Simulation summary

formula, symmetry, functional, remark, result
Pt₂Pd₂GeSi₃, "Pm, monoclinic", PBEsol, -, E_f -0.64 eV per atom
Cd₂Sn₂AsP₃, "Pc, monoclinic", HSE03, doubtful: it includes the strain energy of another functional's geometry, total energy with respect to the C2-ordered phase 32.53 meV atom⁻¹
GaAl₅N₆, "P-6m2, hexagonal", PET-OMat-S (machine-learned potential), -, E_f -1.16 eV per atom
Pt3As2Se2, I213, PBE, -, D(E) averaged from about 0.4 eV below to about 0.4 eV above EF 0.374 states/eV per atom